Simulation summary

Task: estimate the PBEsol (partly with r²SCAN force constants) + T-matrix and Boltzmann transport result for carbon-site tantalum in 4H-silicon carbide [P6₃mc] (polytype 4H, C k-site, charge state +2, 1 unpaired e⁻, Ta relaxed off-site, carrier scattering excluded, direction-averaged) (remark: the same calculation in r2SCAN missed its lab check on dopants that give free carriers; the defect's scattering is probably a little low; leaves out scattering by the defect's spin or reorientation; from a small supercell, whose images affect the defect strongly).
Answer: threshold defect concentration (10% decrease in lattice thermal conductivity κ_lat, 300 K) 7.5e+17 cm⁻³ and threshold defect concentration (50% decrease in lattice thermal conductivity κ_lat, 300 K) 1.3e+19 cm⁻³